First-principles data

According to PBEsol, tetragonal Pd5Ti3 (P4/mmm, #123) (-1.5% biaxial strain parallel to (001)) has a volume of 15 Å³/atom.

According to WC, monoclinic Y6Ge3Se2S (C2/m, #12) has a density of states within about 0.4 eV of the Fermi level of 0.277 states/eV per atom.

According to PBEsol, Ta4NiAl (I422) has a formation energy of -0.2 eV/atom.

At the vdW-DF2 level, cubic GaCoHfMg (F-43m, #216) shows a density of states within about 0.2 eV of the Fermi level of 0.717 states/eV per atom and a mean Fermi velocity of 3.146 10⁵ m/s.